Calculated properties

According to r2SCAN, V3W4Mo [P4/mmm, tetragonal] has an electrons per atom (filled shells, V 3d) of 3.9, a band centre from the Fermi level (filled shells, V 3d) of -1.67 eV, an electrons per atom (filled shells, W 5d) of 5.0, a band centre from the Fermi level (filled shells, W 5d) of -2.36 eV, an electrons per atom (filled shells, Mo 4d) of 5.3 and a band centre from the Fermi level (filled shells, Mo 4d) of -2.80 eV. At the r2SCAN level, Sc2HfPd3Ge3 [Amm2, orthorhombic] shows a plasma frequency of 3.02 eV, a rms Fermi velocity of 3.24 ×10⁵ m/s, a resistivity times mean free path of 19.5 ×10⁻¹⁶ Ω m², a lowest plasma frequency of 2.16 eV, a highest plasma frequency of 4.04 eV and a resistivity times mean free path along best axis of 12.1 ×10⁻¹⁶ Ω m². According to r2SCAN, La5Ag4Zn [P4/mmm, tetragonal] has an interband ε2 (0.5 eV) of 47, an interband ε2 (0.75 eV) of 34, an interband ε2 (1 eV) of 25, an interband ε2 (1.25 eV) of 23, an interband ε2 (1.5 eV) of 18 and an interband ε2 (2 eV) of 13. At the r2SCAN+U level, Tl2PbPu3O12 [P-1, triclinic] shows a formation energy of -2.01 eV per atom.